Computed values

formula; space group; system; functional; remark; result
quartz (O₂Si); P3₂21; pair made of copper at an interstitial site and carbon substituting for silicon (Cuᵢ–C_Si), charge +2, C1 symmetry, local vibrational mode: the highest of 2; r2SCAN; its lab check passed, but had no case like this; "isotope shift of the harmonic wavenumber (¹³C in place of ¹²C at the defect's C) -39.8 cm-1; isotope shift of the harmonic wavenumber (¹⁸O in place of ¹⁶O at an O 1.27 Å from the defect's C) -17.7 cm-1"
alpha-GaN; -; pair made of hydrogen at an interstitial site and boron substituting for gallium (Hᵢ–B_Ga), charge +1, Cs symmetry, local vibrational mode: the 13th highest of 13, in a phonon gap; r2SCAN; its lab check passed, but had no case like this; "isotope shift of the harmonic wavenumber (¹⁰B in place of ¹¹B at the defect's B) 3.3 cm-1; isotope shift of the harmonic wavenumber (¹⁵N in place of ¹⁴N at an N 1.52 Å from the defect's B) -4.1 cm-1"